Computed values

At the r2SCAN, of the electrons alone, at long wavelengths level, O10TiUV2 [C2/c] shows a RI of 2.432 and a linear birefringence of 0.338.